Simulation summary

hexagonal rubidium hydride (RbH) (P63/mmc) by r²SCAN → ε∞ (isotropic average) 2.666, directionally averaged long-wavelength refractive index 1.633, birefringence Δn (ne − no) 0.014